PBEsol ΔSCF on r2SCAN+rVV10 geometries predicts that a surface Ru atom (bonded to 3 H and 9 Ru, and to Si of the adsorbate; 0.2 Å above the adsorbate-free surface's top heavy atom) beside intact adsorbed SiCl2 on 1 ML H(fcc)/Ru(0001) (coverage 0.99 per nm²) (remark: its lab check passed, but had no case like this; a bond of the surface opens) has a Ru 3d5/2 core-level binding energy relative to E_F (calibrated against one experimental peak) of 279.97 eV and an E_B(Ru 3d5/2) − E_B(substrate Ru 3d5/2) of -0.02 eV.